First-principles data

Task: estimate the r²SCAN result for NbO(AsO$_4$) [P4/n, tetragonal].
Answer: niobium phonon band centre 261 1/cm, arsenic phonon band centre 339 1/cm and oxygen phonon band centre 466 1/cm

Q: What does HSE06+SOC give for n-type conduction in double perovskite Ba$_2$YSbO$_6$ [Fm$\bar{3}$m, cubic]?
A: The Seebeck coefficient α for a doping density of 1e+18/cm³ at 900 K is -556 uV/K, the Seebeck coefficient α for a doping density of 1e+19/cm³ at 900 K is -361 uV/K, the Seebeck coefficient α for a doping density of 1e+20/cm³ at 900 K is -197 uV/K and the Seebeck coefficient α for a doping density of 1e+21/cm³ at 900 K is -105 uV/K.

Task: estimate the r2SCAN+SOC result for holes in CsTbS$_2$ [R$\bar{3}$m, rhombohedral].
Answer: Seebeck coefficient α for a doping density of 1e+18/cm³ at 300 K 526 uV/K, Seebeck coefficient α for a doping density of 1e+19/cm³ at 300 K 333 uV/K, Seebeck coefficient α for a doping density of 1e+20/cm³ at 300 K 169 uV/K and Seebeck coefficient α for a doping density of 1e+21/cm³ at 300 K 71 uV/K

Task: estimate the r²SCAN result for ZnTiSb$_2$O$_6$ [P1, triclinic] (remark: signs depend on the cell's orientation).
Answer: SHG tensor component d$_{13}$ -1.05 pm/V, SHG tensor component d$_{12}$ 1.02 pm/V, SHG tensor component d$_{14}$ 0.07 pm/V and SHG tensor component d$_{23}$ -0.06 pm/V

Task: estimate the r²SCAN result for CuCrGeS$_4$ [Imma, orthorhombic] (at 600 K).
Answer: cubic anharmonic force as a percentage of the harmonic force at classical thermal displacements 24, percent of heat-carrying phonon scattering due to four-phonon processes 12 and tunnelling contribution as a percentage of thermal conductivity 7

Q: What does HSE06+SOC give for holes in AgMgAlF$_6$ [P$\bar{3}$1c, trigonal] (remark: The holes are so heavy that they may hop rather than move in bands, which the calculation assumes)?
A: The Seebeck coefficient α for a doping density of 1e+18/cm³ at 300 K is 814 uV/K, the Seebeck coefficient α for a doping density of 1e+19/cm³ at 300 K is 615 uV/K, the Seebeck coefficient α for a doping density of 1e+20/cm³ at 300 K is 416 uV/K and the Seebeck coefficient α for a doping density of 1e+21/cm³ at 300 K is 216 uV/K.

Q: What does r2SCAN+rVV10 give for RbTbSe2 [R-3m] (at 600 K)?
A: The lattice thermal conductivity along the a axis is 1.9 W m-1 K-1, the lattice thermal conductivity along the b axis is 1.9 W m-1 K-1 and the lattice thermal conductivity along [001] is 1.1 W m-1 K-1.

Task: estimate the HSE06+SOC result for n-type conduction in Na$_2$PdSe$_2$ [Cmc2$_1$, orthorhombic].
Answer: largest ratio of power factor to scattering time at 300 K 17 ×10¹⁰ W/(m K² s), largest ratio of power factor to scattering time at 600 K 39 ×10¹⁰ W/(m K² s) and largest ratio of power factor to scattering time at 900 K 67 ×10¹⁰ W/(m K² s)

Q: What does r²SCAN give for Bi$_2$Ti$_2$O$_7$ [C2/m, monoclinic] (remark: without LO-TO splitting)?
A: The highest optical phonon frequency at Γ is 831 1/cm.

Q: What does r2SCAN+rVV10 give for MgIn$_2$Te$_4$ [I$\bar{4}$, tetragonal] (at 300 K)?
A: The intragrain lattice thermal conductivity along a for a grain size of 100 nm is 1.6 W m-1 K-1, the single-grain lattice thermal conductivity κ$_l$ (b axis, 100 nm grain) is 1.6 W m-1 K-1 and the single-grain lattice thermal conductivity κ$_l$ (c axis, 100 nm grain) is 1.9 W m-1 K-1.

Task: estimate the r2SCAN+rVV10 result for RbMgI$_3$ [Pnma, orthorhombic] (at 300 K).
Answer: median mean free path Λ of thermal energy carriers 6.6 nm, median heat-carrier speed 1.3 km s⁻¹ and median τ of heat-carrying phonons 5.2 ps

Q: What does r2SCAN+rVV10 give for Zr$_2$Se$_3$S$_3$ [Pm, monoclinic] (at 600 K)?
A: The ω at 50% κ$_{ph}$ accumulation (100 nm grains) is 60 1/cm and the ω at 90% κ$_{ph}$ accumulation (100 nm grains) is 145 1/cm.